Simulation summary

1. KMgH9C2O10 (P-1, no. 2): PBE0 magnetic moment 0.00 μB/atom
2. Tl3TmTeSe5 (Cm): r2SCAN+rVV10 (remark: 4f moments left out) magnetic moment 0.00 μB/atom
3. Ag2InMg (Fm-3m, no. 225): r²SCAN magnetic moment 0.00 μB/atom
4. K4O4Pt (C2/m, no. 12): r²SCAN magnetic moment 0.00 μB/atom
5. Fr5Pb2F9 (I4/mmm): r²SCAN magnetic moment 0.00 μB/atom
6. ordered Ba0.5Ca0.5ZnSi (P-6m2, no. 187): r²SCAN magnetic moment 0.00 μB/atom
7. Li5Fe3O8 (R-3m): r2SCAN+U magnetic moment 0.19 μB/atom
8. Sr2PtBi (Cmcm): GGA-PBE magnetic moment 0.00 μB/atom
9. Cu2Ni3Y (P6/mmm, no. 191): r²SCAN magnetic moment 0.00 μB/atom
10. Mo3O6V (R3, no. 146): r2SCAN+U+rVV10 magnetic moment 0.10 μB/atom
11. AlB4Ni4 (Immm, no. 71): GGA-PBE magnetic moment 0.00 μB/atom
12. CePt3Y2 (Cmcm, no. 63): r²SCAN (remark: the magnetic order is undecided) magnetic moment 0.00 μB/atom
13. Cs3CuCoO4 (Immm): r²SCAN magnetic moment 0.00 μB/atom
14. B1 cesium iodide: HSE magnetic moment 0.00 μB/atom
15. AlCr2O5 (C2/c): GGA-PBE magnetic moment 0.00 μB/atom
16. Ni2Sn2Sr (I4/mmm, no. 139): r²SCAN magnetic moment 0.00 μB/atom
17. AsBa3I3 (P21/m, no. 11): r2SCAN+rVV10 magnetic moment 0.00 μB/atom
18. Br3Cs4RaSb (R3m, no. 160): r2SCAN+rVV10 magnetic moment 0.00 μB/atom
19. Co2Li5MnO8 (P-1, no. 2): r2SCAN+U magnetic moment 0.00 μB/atom
20. BeCTi (P4/nmm, no. 129): GGA-PBE magnetic moment 0.00 μB/atom
21. Cl3ITh (I213, no. 199): GGA-PBE magnetic moment 0.00 μB/atom
22. beta-AlCaF6Na: r2SCAN0 magnetic moment 0.00 μB/atom
23. TiCoSi (Pnma): r²SCAN magnetic moment 0.28 μB/atom
24. GaGeMn2Ni4 (C2/m, no. 12): r²SCAN magnetic moment 1.16 μB/atom